Task: estimate the PBEsol result for CoIr<sub>4</sub>Zn [P4/mmm, tetragonal] (lattice fixed to that of CoPt<sub>4</sub>Zn).
Answer: net moment 0.2 μB per atom

Task: estimate the r2SCAN result for KNaUCl<sub>6</sub> [Cm, monoclinic].
Answer: net moment 0.2 μB per atom

Q: What does PBEsol give for Co2CuAl3 [P3m1]?
A: The net moment is 0.5 μB per atom.

Q: What does TPSSh give for Tl<sub>2</sub>MnSiTe<sub>4</sub> [I-42m, tetragonal]?
A: The net moment is 0.0 μB per atom.